Computed values

compound, system, functional, Al-O bond length in the transition state (breaking bond) [angstrom], magnitude of the TS imaginary frequency with the slab atoms held fixed [cm-1], net adsorbate charge at the transition state from Bader analysis [e], ΔE_ZPE‡ for the forward reaction [eV]
the reaction AlH(dmap)* → AlH* + dmap* on Al/Cu-terminated η2-CuAl(001) (axes b < c < a), dmap: 1-dimethylamino-2-propoxide, rev-vdW-DF2, 2.59, 68, -1.00, -0.06